AlNi in Pm-3m, Au diffusion by exchange with a vacancy, on Ni's site, paired with a vacancy of Ni by r²SCAN (remark: not checked against measurements) => solute-vacancy binding energy (positive if they attract) 0.11 eV
gas-phase reaction Fe(CO)4(thf) → Fe(CO)3(thf) + CO, thf: tetrahydrofuran by ωB97M-V//PBE0-D3(BJ) (remark: this method missed its lab check; unsure, as CCSD(T) disagrees; a ground state's spin is unsure) => bond dissociation enthalpy at 298 K 93.9 kJ/mol, Gibbs energy of reaction at 298 K and 1 bar 36 kJ/mol, Gibbs energy of reaction at 500 K and 1 bar -2 kJ/mol, Gibbs energy of reaction at 700 K and 1 bar -40 kJ/mol
beta-Si3N4, complex of Si-site Hf and Si-site Mg, charge -2, C1 but nearly Cs symmetry, local vibrational mode: the highest of 4, mostly of atoms other than the defect's Mg by r²SCAN => harmonic wavenumber 1221 cm-1
HNMe2 adsorbed on hydroxylated monoclinic HfO2(001), with 7.6 bridging OH per nm², coverage 0.95 per nm², intact by r2SCAN+rVV10 => net Bader charge on the adsorbate 0.07 e, vacuum level shift on adsorption -0.71 eV
Ir in Fm-3m, free-standing 1.11 nm thick (111) film, 5 atomic layers, 300 K, current along [10-1], by projection on atomic spheres by r²SCAN (remark: its moments are unsure) => share of the ballistic conductance (layer 1 from the top) 22.6 %, share of the ballistic conductance (layer 2 from the top) 19.0 %, share of the ballistic conductance (layer 3 from the top) 16.9 %, share of the ballistic conductance (layer 4 from the top) 19.0 %, share of the ballistic conductance (layer 5 from the top) 22.5 %
Ru(CO)2(NH3) + CO dissociation channel of the isolated Ru(CO)3(NH3) molecule by B2GP-PLYP-D3(BJ)//ωB97X-D3(BJ) (remark: not checked against measurements) => bond dissociation energy at 0 K 1.75 eV
clean Ru(0001) surface, C atom (bonded to H, 2 C and Zr; one of 5 alike) of intact adsorbed ZrCp(NMe2)3, coverage 0.99 per nm² by PBEsol ΔSCF on r2SCAN+rVV10 geometries (remark: not checked against measurements; the hole is probably overscreened in this small cell; a charge-transfer final state, so the main line may lie higher) => core-level C 1s binding-energy shift (relative to C bonded to H, 2 C and Zr in gaseous ZrCp(NMe2)3, after adding the adsorbate-free surface's work function) 0.42 eV
gas-phase dissociation Ta(NtBu)H2⁺ → TaH2⁺ + NtBu by ωB97M-V//ωB97X-D3(BJ) (remark: not checked against measurements) => dissociation energy at 0 K 6.65 eV
diamond (C), Pd at a substitutional site, charge -1, 3 unpaired electrons by HSE06 (remark: its small supercell probably lowers the symmetry; from a small supercell, whose images affect the defect strongly) => distance from Pd to C (the 4 nearest C) 1.86 Å, stretching force constant between Pd and C (the 4 nearest C) 26.6 eV/Å²
reaction Ti(N(CH3)2)4* + H* → Ti(N(CH3)2)3* + HN(CH3)2* on Si-terminated C54-TiSi2(111) by r2SCAN+rVV10//rev-vdW-DF2 (remark: this method puts whole depositions too far uphill) => reaction energy (each species adsorbed separately) -0.18 eV
aqueous conversion of [TaO(OH)3(H2O)2] and C6H8O7 into [Ta(C6H6O7)(OH)3(H2O)] with elimination of 2 H2O, ligand, in any protonation state: citrate by PBE0-D3(BJ)/SMD//B3LYP-D4 with 12 explicit outer waters (remark: not checked against measurements, and ωB97M-V/SMD's mean absolute error on binding constants is 1.8 log units) => log10 of the equilibrium constant at 25 °C 7.2
Si(110), with one H on each top Si atom, SiH3Cl adsorbed, 1.25 nm² cell by transition-state theory on optB88-vdW//r2SCAN+rVV10 (remark: not checked against measurements) => log10 of the rate constant of molecular desorption in s⁻¹ (150 °C) 12.5, log10 of the rate constant of molecular desorption in s⁻¹ (250 °C) 13.0
clean Cu(111) surface, full inhibitor layer of iodoethane (bound by EtI → C2H5* + I*), 1.48 nm² cell, 2.7 molecules per nm² by RPBE//r2SCAN+rVV10 (remark: r2SCAN+rVV10 missed its lab check on layers' densities and losses) => mean reaction energy per molecule -0.08 eV, reaction energy of putting back the most weakly held molecule 0.01 eV
an isolated pair of neutral Mn and Co atoms, lowest electronic state found, spin-unrestricted by scalar-relativistic r2SCAN => expectation value of S² (0.25 Å apart) 6.00, expectation value of S² (0.3 Å apart) 2.01, expectation value of S² (0.35 Å apart) 2.02, expectation value of S² (0.4 Å apart) 2.01, expectation value of S² (0.45 Å apart) 0.00, expectation value of S² (0.5 Å apart) 0.00
RuLaGe3 in I4mm, r2SCAN structure by LAK => ballistic conductance per area (across the (001) plane) 0.506 ×10¹⁵ S/m², ballistic conductance per area (across the (100) plane) 0.346 ×10¹⁵ S/m², ballistic conductance per area (across the (110) plane) 0.335 ×10¹⁵ S/m², ballistic conductance per area (across the (101) plane) 0.386 ×10¹⁵ S/m², ballistic conductance per area (across the (111) plane) 0.361 ×10¹⁵ S/m²
bare Mo(110) surface, ordered monolayer of the phosphonic acid C12H27O3P (R-PO(OH)2 → RPO3H* + ½ H2, R = dodecyl), 3.58 molecules per nm², 1 per cell by rev-vdW-DF2 (remark: this kind of calculation missed its lab check; such changes were mostly too negative) => change in work function on coating -1.73 eV